Simulation summary

MnCoB (Ima2, no. 46) / SevenNet-0 (machine-learned potential) (remark: doubtful: the cell and its end members may not have kept one structure) / alloy formation enthalpy from the I4/mcm parent compounds Mn₂B and Co₂B: 18.09 meV atom⁻¹
Mn₃CoB₂ (Fmm2, no. 42) / GGA-PBEsol (remark: doubtful: the cell and its end members may not have kept one structure) / alloy formation enthalpy from the I4/mcm parent compounds Mn₂B and Co₂B: 42.37 meV atom⁻¹